When Ca2Li2HfSe5 (space group C2/m) is calculated with DFT (PBEsol), the bulk modulus is 49 GPa.

When LaYAuGe (space group Amm2) is calculated with PET-MAD-S 1.6 (machine-learned potential), the bulk modulus is 66 GPa.

When Ge2Y2S5 (space group P-3m1) is calculated with BEEF-vdW, the bulk modulus is 32 GPa.

When YNb2B6 (space group P6/mmm) is calculated with MACE-MPA-0 (machine-learned potential), the bulk modulus is 260 GPa.